First-principles data

With mBEEF, we obtain for the neutral Hf vacancy in HfTaFe$_{4}$ (F$\bar{4}$3m) (supercell size: 24 atoms) (remark: doubtful) a net spin moment of the cell of 28.7 μB.

Calculations on Cd substituting for Li (site 2 of 2) in antifluorite Li$_{6}$CoO$_{4}$ (1 of 24 replaced) with Hartree-Fock yield a net spin moment of the cell of 11 μB and a largest spin moment on one atom of 2.788 μB.